DFT results

According to GAM, rhombohedral NbRbCl$_{6}$ (R$\bar{3}$) (P = 8 GPa) (remark: without LO-TO splitting) has a top zone-centre optical mode of 383 cm-1. At the HISS+SOC level, tetragonal ZnIrMo (P4mm) shows an atomic volume of 14.2 Å³ per atom. At the DD-r2SCANH level, tetragonal W$_{2}$CaSrO$_{8}$ (I$\bar{4}$) shows a calculated minimum direct energy gap of 7.287 eV. According to optB88-vdW, AuGaSe2 (I-42d) has an atomic volume of 25.8 Å³ per atom. At the BLYP level, rhombohedral IrNaTe$_{2}$ (R3m) shows an atomic volume of 28.2 Å³ per atom. At the PET-OMAD-S (machine-learned potential) level, tetragonal AlMoTi$_{2}$ (P4$_{2}$/mmc) shows a minimum optical phonon frequency ω$_{min}$ at the Γ point (imaginary modes negative) of 147.5 cm-1. At the r2SCAN level, monoclinic Zn$_{2}$Ba$_{4}$AsP$_{3}$ (Cm) shows an electron effective mass m* of 0.48 m_0. At the LDA level, rhombohedral Na$_{3}$K$_{3}$Sb$_{2}$AsH$_{3}$ (R3) shows an electron effective mass m* of 0.19 m_0. According to AM05, Zn3MoO6 (R3) has an electron effective mass m* of 0.77 m_0. According to PBEsol, hexagonal CuBaAs (P$\bar{6}$m2) (lattice parameters set to BaCuP values) has a density of states within about 0.2 eV of the Fermi energy of 0.367 states/eV per atom and an average band velocity magnitude at E$_{F}$ of 2.175 10⁵ m/s. At the PET-OMat-S (machine-learned potential) level, orthorhombic GaSc$_{2}$YN$_{4}$ (Cmmm) (biaxially strained by -0.8% in the (001) plane) shows an elastic strain energy of 1.782 meV/atom and a mean in-plane stress (negative in compression) of -2.980 GPa. According to HSE06, rhombohedral Pb$_{2}$GeSn (R$\bar{3}$m) (remark: without LO-TO splitting) has a top zone-centre optical mode of 236 cm-1. According to SCAN, trigonal Al$_{2}$ZrHf$_{3}$ (P$\bar{3}$m1) (lattice parameters set to Hf$_{3}$NbAl$_{2}$ values) has a density of states within about 0.2 eV of the Fermi energy of 0.842 states/eV per atom. According to MACE-MPA-0 (machine-learned potential), monoclinic V$_{10}$ZrHf (C2/m) (biaxially strained by +1.6% in the (001) plane) has a minimum optical phonon frequency ω$_{min}$ at the Γ point (imaginary modes negative) of 75.92 cm-1. At the GW (G0W0@r2SCAN) level, tetragonal Mg$_{2}$SeTe (I$\bar{4}$2d) (biaxially strained by -0.75% in the (100) plane) shows a calculated band gap of 3.97 eV. At the r2SCAN level, tetragonal ZnFe$_{2}$Ti$_{3}$ (P4/mmm) (P = 2.5 GPa) shows an atomic volume of 13.3 Å³ per atom. When BeO (P63mc) is measured, the static permittivity is 6.7 (at 10 GHz). At the r2SCAN+D3(BJ) level, α-beryllia shows a low-frequency dielectric constant of 6.8. At the PET-OMAD-S (machine-learned potential) level, GaAlIn2Se4 (P1) shows an atomic volume of 25.6 Å³ per atom. According to PBEsol, trigonal LuLa$_{3}$O$_{6}$ (P3m1) has an atomic volume of 15.1 Å³ per atom. At the LDA level, orthorhombic NiCoFe$_{3}$ (Cmcm) (remark: doubtful: it includes the strain energy of another functional's geometry) shows a formation enthalpy of 0.08 eV per atom. At the PBEsol level, orthorhombic Ir$_{2}$NiMn$_{3}$Hf$_{6}$ (Immm) shows a density of states within about 0.4 eV of the Fermi energy of 0.574 states/eV per atom, a spin polarization around the Fermi energy of -0.45 %, a Voigt–Reuss–Hill shear modulus of 79.24 GPa, a Hill-averaged Young's modulus of 209.3 GPa, a highest phonon frequency at q = 0 for the cell used in the calculation of 221.2 cm-1 and a maximum spin magnetic moment on a single atom of 0.152 μ_B. According to HISS+SOC, rhombohedral LiNa$_{4}$I$_{5}$ (R$\bar{3}$m) has a calculated minimum direct energy gap of 4.793 eV. According to HISS, orthorhombic Ir$_{2}$C (Pnnm) has a density of states within about 0.2 eV of the Fermi energy of 0.346 states/eV per atom. At the PET-MAD-S 1.6 (machine-learned potential) level, cubic Ga$_{4}$SbP$_{3}$ (P$\bar{4}$3m) shows a mixing energy relative to GaP and GaSb in the F$\bar{4}$3m structure of 66.12 meV/atom. According to r2SCAN, hexagonal V$_{4}$GeSiN$_{2}$ (P$\bar{6}$m2) has a unit-cell edge length a of 2.953 angstrom, a length of lattice vector c of 11.98 angstrom, a ρ of 6.103 g cm⁻³ and an average nearest-neighbor distance ⟨d$_{NN}$⟩ of 2.147 angstrom. According to PET-OMat-S (machine-learned potential), tetragonal NiV (P4/mmm) has a K$_{0}$ of 193 GPa. At the PET-OMAD-S (machine-learned potential) level, PtAu2 (P-3m1) shows an atomic volume of 16.2 Å³ per atom. According to Stillinger-Weber (force field), rhombohedral Zn$_{3}$Cd$_{4}$Te$_{7}$ (R3m) has a minimum optical phonon frequency ω$_{min}$ at the Γ point (imaginary modes negative) of 20.96 cm-1. According to LDA, tetragonal SnCdPb$_{2}$Te$_{4}$ (P4mm) ((110) in-plane biaxial strain of -2.4%, no out-of-plane cell relaxation) has a density of states within about 0.2 eV of the Fermi energy of 0.136 states/eV per atom. According to LDA, cubic CuCdLaCa (F$\bar{4}$3m) has a formation enthalpy of -0.18 eV per atom. According to r2SCAN, TaNbCo6Al4 (I4/mmm) has a ρ of 8.396 g cm⁻³, an average nearest-neighbor distance ⟨d$_{NN}$⟩ of 2.476 angstrom, a unit-cell edge length a of 3.937 angstrom, a length of lattice vector c of 18.77 angstrom, a mean separation ⟨d⟩ between niobium and its 12 closest neighbors of 2.709 angstrom and a mean separation ⟨d⟩ between tantalum and its 12 closest neighbors of 2.709 angstrom. At the r2SCAN level, orthorhombic AlCaNO (Pmc2$_{1}$) shows a ρ of 3.028 g cm⁻³, an average nearest-neighbor distance ⟨d$_{NN}$⟩ of 1.939 angstrom, a unit-cell edge length a of 3.300 angstrom, a b lattice parameter of 6.271 angstrom, a length of lattice vector c of 5.145 angstrom and a mean bond length between the Ca site and its 4 nearest neighbours of 2.329 angstrom.